DFT results

When CsH (space group Pm-3m) (+2% biaxial strain in the (111) plane) is calculated with GGA-PBEsol (remark: without LO-TO splitting), the top zone-centre optical mode is 397 cm⁻¹.
When CdSr2RhO5 (space group Immm) is calculated with GGA-PBEsol, the volume per atom is 14.0 Å^3/atom.
We ran WC on Ba3Sc2Bi4 (space group C2/m) (-0.75% (100) biaxial strain) and found that its conduction-band effective mass is 1.66 m0.
We ran GGA-PBEsol on Mg4LaAl3 (space group P4/mmm) (-3% (100) biaxial strain) and found that its density of states N(E) averaged over approximately E_F ± 0.2 eV is 0.351 states/eV per atom, its strain energy is 12.46 meV per atom and its half-trace of the in-plane stress tensor (compression negative) is -3.049 GPa.
We ran GGA-PBEsol on Mn3Co2PtIr2 (space group Fmm2) (remark: not the ground state) and found that its magnetization M is 0.00 Bohr magnetons per atom.
When ZrNb3Os (space group R3m) is calculated with r²SCAN, the crystallographic density D_x is 10.57 g/cm3, the average distance from each atom to its closest neighbor is 2.782 Å, the unit-cell parameter a is 4.633 Å, the c lattice constant is 14.20 Å and the mean distance between the osmium site and the 8 closest atoms is 2.815 Å.
When RbCl3 (space group R-3m) is calculated with evGW@r2SCAN, the calculated bandgap is 7.14 eV.
We ran r²SCAN on Ti8Al4CN3 (space group P-3m1) and found that its density of states N(E) averaged over approximately E_F ± 0.4 eV is 0.418 states/eV per atom.
We ran HSE06 on NbSTe (space group Cm) (remark: doubtful: it includes the strain energy of another functional's geometry) and found that its formation energy is -0.85 eV/atom.
When NiRuF6 (space group P312) is calculated with r2SCAN-L, the magnetization M is 0.50 Bohr magnetons per atom.
We ran GGA-PBEsol on PbZn2SeTe2 (space group P3m1) and found that its conduction-band effective mass is 0.40 m0.
We ran HSEsol on C4H20B4Cl2N2O6 (space group P-1) (under 1 GPa) and found that its calculated lowest direct bandgap is 5.320 eV.
We ran MS-PBEl on MgHfRh4Zn2 (space group P4/mmm) and found that its density of states N(E) averaged over approximately E_F ± 0.2 eV is 0.317 states/eV per atom.
When PdPtSn2S6 (space group Cm) is calculated with HSE06, the calculated lowest direct bandgap is 2.325 eV.
When In4BAs3Sb2 (space group R3m) (+0.5% (11-20) biaxial strain) is calculated with r²SCAN, the volume per atom is 27.9 Å^3/atom.
We ran r2SCAN+D3(BJ) on V2Nb2S5Se3 (space group Pm) (remark: doubtful: it includes the strain energy of another functional's geometry) and found that its formation energy is -1.06 eV/atom.